Calculated properties

At the r²SCAN level, a single interstitial Ge atom in a-W2C (initially placed in the largest voids and relaxed, averaged over sites) (remark: a learned potential made the glass) shows a Bader partial charge of germanium at rest, not at the saddle point of -0.31 e, a volume of the Bader basin of Ge at its resting site of 14.6 Å3, a magnetic moment on Ge at its relaxed site of 0 Bohr magnetons and a nearest-neighbour distance from Ge at its equilibrium position of 2.37 Å.